Calculated properties

compound; symmetry; case; functional; remark; result
Ti3ZrO8; No. 115; -; PBE0; -; calculated bandgap 4.67 eV
PdAu2Sn; P3m1; at 8 GPa; DFT (PBE); doubtful; average vF 7.353 10⁵ m/s
MgSiO3; R3c; +2.4% biaxial strain in the (0001) plane, other dimensions held; rigid-ion Morse (force field); -; "total energy per atom referenced to zero strain 17.36 meV per atom; mean in-plane normal stress in the tension-positive convention 12.05 GPa"
KRbCd2O3; No. 166; under 1 GPa pressure; DFT (r2SCAN); -; V/N 25.3 Å³ per atom
sodium lanthanum titanate (NaLaTi2O6); No. 123; under 12 GPa pressure; PET-OMAD-S (machine-learned potential); -; B0 237 GPa
AlSbTe3; No. 160; -; PBE+D3(BJ); -; E_f -0.23 eV per atom
LaCuAl3; No. 107; -; AM05; -; V/N 19.2 Å³ per atom
Cd2SSe; No. 166; -; WC; -; E_f -0.56 eV per atom
Ca2CoAg; P4/mmm; -2% biaxial strain in the (001) plane; revPBE; -; total magnetic moment per atom 0.21 μB per atom
BaPbZrHfO6; No. 47; -; DFT (PBE); -; calculated min. direct gap 3.764 eV
Cs2PbZnBr6; No. 25; under 3 GPa pressure; DFT (LDA); -; "lattice parameter along the a axis 5.440 Å; unit cell dimension b 9.841 Å; unit-cell parameter c 5.688 Å; volumetric mass density 5.551 g/cm^3; mean nearest-neighbour distance 2.751 Å; shortest Cs nearest-neighbour distance 3.577 Å"
CsCeO2; P4/mmm; +1% uniaxial strain along [001]; DFT (LDA); doubtful; "density of electronic states g(E) within roughly 0.2 eV on either side of the Fermi level 1.221 states/eV per atom; spin polarisation in the vicinity of the Fermi level 53.51 %"
Ce2SnO6; No. 164; -; DFT (PBE); doubtful; harmonic mean of the directional hole effective masses 2.046 m_0
MgScLuGe2; No. 65; using the MgCeLuGe2 cell parameters; DFT (PBE); -; density of electronic states g(E) within roughly 0.2 eV on either side of the Fermi level 0.314 states/eV per atom
HfTi3O8; No. 6; (001) plane strained biaxially by +2%, remaining dimensions unchanged; DFT (PBE); -; calculated min. direct gap 2.872 eV
Mo4SSeTe6; No. 156; under biaxial strain of +3% in the (10-10) plane; rev-vdW-DF2; -; calculated bandgap 0.00 eV
TiWB3; No. 63; -; rSCAN; -; density of electronic states g(E) within roughly 0.2 eV on either side of the Fermi level 0.365 states/eV per atom
NbMoSSe3; No. 156; -; optB88-vdW; -; density of electronic states g(E) within roughly 0.2 eV on either side of the Fermi level 0.496 states/eV per atom
ZnAuAg2; Pmm2; -; PET-OMat-S (machine-learned potential); -; B0 99 GPa
KLaTe2; No. 166; uniaxial [1-100] strain of +2%; HSE06@PBE; -; calculated bandgap 2.26 eV
Sn2S3Se; P3m1; -; PBE+D3(BJ); -; calculated min. direct gap 1.208 eV
Sn2STe; No. 123; -; DFT (PBEsol); -; V/N 27.7 Å³ per atom
YInSi2O7; No. 5; uniaxially strained by -3% along [001], zero transverse strain; HSE06@PBE; -; calculated bandgap 5.40 eV
MgGa3; No. 221; using the LuGa3 cell parameters; BLYP; -; "density of electronic states g(E) within roughly 0.2 eV on either side of the Fermi level 0.386 states/eV per atom; average vF 11.60 10⁵ m/s; G_VRH 4.85 GPa; Young's modulus (Voigt–Reuss–Hill average) 13.95 GPa; elastic stiffness coefficient c11 49.60 GPa; elastic stiffness coefficient c12 31.64 GPa"
ZnLa2O4; No. 139; +2.25% shear deformation between [110] and [001]; DFT (PBE); -; harmonic mean of the directional hole effective masses 0.678 m_0
Ti3V2S2Se8; No. 156; -; DFT (LDA); -; "density of electronic states g(E) within roughly 0.4 eV on either side of the Fermi level 0.514 states/eV per atom; spin polarisation in the vicinity of the Fermi level 8.59 %; maximum local spin moment 0.690 μ_B"
rhodochrosite (MnCO3); R-3c; -; LDA+U; -; me* 1.26 m_0
AlGaHfMoO8; No. 8; under biaxial strain of -1.2% in the (010) plane; DFT (PBEsol); -; calculated bandgap 1.74 eV
HfZr2GeO8; No. 115; under 12 GPa pressure; DFT (PBEsol); -; "lattice parameter along the a axis 3.461 Å; unit-cell parameter c 10.22 Å; volumetric mass density 7.619 g/cm^3; mean nearest-neighbour distance 1.994 Å; shortest Ge nearest-neighbour distance 1.947 Å; longest Ge bond length in the first coordination shell 1.947 Å"
Hf3MoN4; Cmmm; -; DFT (LDA); doubtful: it includes the strain energy of another functional's geometry; E_f -1.83 eV per atom
CdAl2SnO6; No. 164; -; r2SCAN+D3(BJ); -; E_f -2.30 eV per atom
Sn3Ge3P8; No. 146; -; SevenNet-l3i5 (machine-learned potential); -; V/N 22.1 Å³ per atom